Calculated properties

| Formula | System | Functional | Remark | Anharmonic wavenumber estimated from a Morse potential [cm-1] |
|---|---|---|---|---|
| α-cristobalite SiO₂(101) surface with 4.9 single silanol groups per nm² | band of the O-H stretch of weakly hydrogen-bonded OH bonded to Si (the higher in wavenumber of 2 such; one mode per cell) at the reacting site before the step O-HfBr3* + NH3 → O-HfBr2(NH2)* + HBr (earlier: HfBr4 binds at O-H and loses Br as HBr), 1.6 nm² surface cell | r2SCAN+rVV10 | such values missed their lab check in r2SCAN+rVV10; rough for a hydrogen-bonded group | 3586 |